[DD-PBE0 on HSE06 geometries] monoclinic HfO2, defect pair of Hf-site Sr and Cu at an interstitial site (Sr_Hf–Cu_i), charge +2, spin 1/2, about C1 symmetry, nucleus: Cu with 4 O at 1.81 to 1.83 Å and 2 Hf at 2.58 to 2.59 Å, part of the defect, 3.7 Å from the atom with the most spin (remark: not checked against measurements): ⁶³Cu quadrupole coupling constant C_Q = 57.3 MHz
[HSE06] quartz (SiO2) (P3221, No. 154), defect pair of O-site S and Cu at an interstitial site (S_O–Cu_i), charge 0, spin 1/2, about C1 symmetry, nucleus: Cu with 2 O at 2.15 to 2.22 Å, 1 S at 2.22 Å and 1 Si at 2.26 Å, part of the defect and with the most spin (remark: not checked against measurements; this charge is never the stable one): ⁶³Cu quadrupole coupling constant C_Q = -23.1 MHz, η_EFG = 0.42
[HSE06] diamond cubic Si (Fd-3m), Sn on Si's site next to interstitial Cu, charge 0, spin 1/2, about C2v symmetry, nucleus: Cu with 9 Si at 2.44 to 2.79 Å and 1 Sn at 2.77 Å, part of the defect and with the most spin (remark: not checked against measurements; probably depends on the cell's size): ⁶³Cu quadrupole coupling constant C_Q = 4.44 MHz, η_EFG = 0.32
[DD-PBE0 on HSE06 geometries] zircon-type HfSiO4, Hf-site Cu (Cu_Hf), charge -2, spin 1/2, about C2v symmetry, nucleus: Cu with 4 O at 2.06 to 2.11 Å, part of the defect and with the most spin (remark: not checked against measurements): ⁶³Cu quadrupole coupling constant C_Q = 140 MHz